{"formula": "crystalline IrMo on an a-HfSiO4 substrate, interfacial oxygen 7 nm⁻²", "xc": "DFT-r2SCAN", "remark": "a learned potential made the glass; this method failed its lab check", "effective work function [eV]": 5.610}